Si (elemental silicon), Si_i, charge -1, spin 1/2, about C2v symmetry, nucleus: Si with 4 Si at 2.35 to 2.37 Å, 5.25 Å from the atom with the most spin, mean of 4 alike / r²SCAN on HSE06 geometries (remark: probably depends on the cell's size; sensitive to the k-mesh) / net spin on the atom (in its Voronoi cell): 0.017 electrons